Computed values

Compound & Symmetry & Case & Theory & Remark & Result \\
\hline
rhombohedral InO4ScZn & R3m, No. 160 & +1% biaxial strain parallel to (0001) & MACE-MPA-0+D3(BJ) (machine-learned potential) & - & energy relative to the unstrained cell 2.269 meV/atom; mean in-plane stress, positive in tension 2.774 GPa \\
zinc-blende InP & F-43m & +1.2% biaxial strain in the (001) plane & SevenNet-l3i5+D3(BJ) (machine-learned potential) & - & energy relative to the unstrained cell 2.689 meV/atom; mean in-plane stress, positive in tension 1.391 GPa \\
Cd7ZnS8 & P3m1 & +0.8% biaxial strain in the (11-20) plane & PET-OMat-S (machine-learned potential) & - & energy relative to the unstrained cell 0.795 meV/atom; mean in-plane stress, positive in tension 0.644 GPa \\
VOCl & - & sheet, +2.4% biaxial strain in its plane & GGA-PBEsol & doubtful & energy relative to the unstrained cell 11.27 meV/atom \\
orthorhombic GeO6Si2 & C222, No. 21 & under uniaxial strain of -2% in the [100] direction & PBEsol+D3 & - & energy relative to the unstrained cell 1.804 meV/atom; uniaxial stress, positive in tension -1.920 GPa \\
tetragonal ordered Zr0.25Ti0.75O2 & P-4m2, No. 115 & under uniaxial strain of +3% in the [001] direction & GFN1-xTB (tight binding) & - & energy relative to the unstrained cell 1.744 meV/atom; uniaxial stress, positive in tension 1.688 GPa \\
cubic BaO3Sn & Pm-3m, No. 221 & under uniaxial strain of +0.5% in the [111] direction & CHGNet 0.3.0 (machine-learned potential) & - & energy relative to the unstrained cell 0.143 meV/atom; uniaxial stress, positive in tension 0.631 GPa \\
trigonal Al2Ga3InN6 & P3m1, No. 156 & -1.2% biaxial strain parallel to (0001) & PET-MAD-S 1.6 (machine-learned potential) & - & energy relative to the unstrained cell 4.257 meV/atom; mean in-plane stress, positive in tension -4.918 GPa \\